Bi₄In₂S₉ (P3̄c1) by derived from AMSET without the carriers' screening of phonons (r²SCAN's bands fitted to HSE06's, with spin-orbit coupling), and from the phonons' Boltzmann equation (r²SCAN+rVV10) => ZT_max (n-type, T = 900 K, κph scaled from 300 K) 0.346
Hg2Nb2O7 (Fd-3m) by r²SCANh => high-frequency dielectric constant 6.22, frequency of the lowest Γ-point optical mode -113 cm^-1, wavenumber of the highest vibrational mode at the Brillouin zone center with TO–LO splitting 891 cm^-1
MoPt2-type WPt₂ by r2SCAN => volume 15.2 Å³ per atom
Sc₄CoPt (I422), (101) slab by r2SCAN => surface energy γ 1.41 J/m2
Sr-åkermanite (Sr₂MgSi₂O₇) (P4̄2₁m) by r2SCAN => maximum directional lattice thermal conductivity at room temperature from the Boltzmann transport equation with r2SCAN 3.17 W/(m·K)
CaLaPt₂P₂ (P6̄m2), spin-orbit: if heavy by the Boltzmann equation for a metal (on r²SCAN's electron-phonon coupling, with PBEsol's spin-orbit correction) => phonon contribution to the electrical resistivity at room temperature at the r2SCAN level, with any spin-orbit coupling (SOC) correction included 23.46 micro-ohm cm, minimum over directions of the phonon-limited resistivity ρ at room temperature (r2SCAN, with SOC correction if any) 16.44 micro-ohm cm, ratio of worst-direction to best-direction resistivity in r2SCAN, after any SOC correction 9.73, electron MFP at room temperature (r²SCAN, incl. SOC correction if any) 9.0 nm, electron transport relaxation time τtr at room temperature (Drude model, r2SCAN, incl. any SOC correction) 12.6 fs, r2SCAN resistivity of a square wire of width 8 nm at room temperature, including any spin-orbit correction 27.7 micro-ohm cm
Sc₂C (P3̄m1) by LDA => density 3.32 g/cm³, energy above the convex hull of competing phases 34 meV atom⁻¹, DOS at the Fermi level 1.02 per eV per atom
Ag₂GeSeS₂ (Cmc2₁) by HSE06+D3 => magnetic moment per atom 0.00 μB per atom
Sc₂GeO₅ (C2/c) by HSE06 => calculated direct gap Eg^dir 6.12 eV, calculated SOC-corrected band gap 6.12 eV, density 4.03 g/cm³, energy above the convex hull of competing phases 49 meV atom⁻¹
MoSi2-type Ti2Zn (I4/mmm) by phonons alone in r²SCAN, at 300 K => electron MFP at room temperature (r²SCAN, incl. SOC correction if any) 2.7 nm, phonon contribution to the electrical resistivity at room temperature at the r2SCAN level, with any spin-orbit coupling (SOC) correction included 45.52 micro-ohm cm
InAlN2 (Pna21) by DD-RSH-CAM with spin-orbit coupling => calculated smallest vertical gap relative to the band gap Eg, both from DD-RSH-CAM 0.00 eV
Cs2S2 (Immm), (011) surface by r2SCAN => valence band maximum below the vacuum level 2.95 eV